First-principles data

nitrogen incorporated in place of oxygen in a low-density amorphous InGaZnO₄ network (mass density 5.24 g/cm³), site: O, original bonds: O–Ga 1.82 Å, O–Ga 1.89 Å, O–Zn 2.03 Å
functional: HSE06
remark: a learned potential made the glass; not checked against measurements, and a related check on crystals missed; the RPA puts such levels lower in energy; one site in one model
transition level below conduction band (+1/-1): 1.16 eV